Simulation summary

## manganese(II) phosphide [R32]
r²SCAN results
K_0: 60 GPa

## SrSe2 [I4/mcm]
r²SCAN results
cell volume per atom: 27.8 Å³ per atom

## Zn3SnSe5 [C222]
r2SCAN+rVV10 results
volumetric mass density: 5.34 g/cm3
energy above the convex hull of competing phases: 21 meV atom⁻¹
cohesion energy: 3.13 eV atom⁻¹

## FeThAsN [P4/nmm]
r²SCAN results
shear modulus: 50 GPa
modulus of elasticity in tension: 126 GPa

## BeIr2Fe [Fm-3m]
r²SCAN results
shear modulus: 129 GPa
modulus of elasticity in tension: 334 GPa

## AlRuMnHf3O [F-43m]
r²SCAN results
maximum local magnetic moment: 3.20 μB
magnetisation μ_0M: 0.00 T
absolute DOS spin polarization at E_F: 0.00 %
energy gain of the FM state over the most stable alternative spin configuration: -17 meV per magnetic atom

## V4SiO10 [P42/m]
r2SCAN+U results
theoretical minimum direct band gap: 0.96 eV

## AcMn2Si2 [I4/mmm]
r²SCAN results
total magnetic moment per atom: 0.00 Bohr magnetons per atom

## Ga2Mg2O3 [P-3m1]
r²SCAN results
total magnetic moment per atom: 0.00 Bohr magnetons per atom

## TaMnBa2O6 [I4/mmm]
HSE06 results
formation energy from the elements: -2.83 eV atom⁻¹

## Sr2SeI2 [R-3m]
r2SCAN+rVV10 results
K_0: 19 GPa

## CrHo2O2S4 [P21/m]
r2SCAN+rVV10 results
volumetric mass density: 5.59 g/cm3
energy above the convex hull of competing phases: 150 meV atom⁻¹
DOS(E_F): 0.21 per eV per atom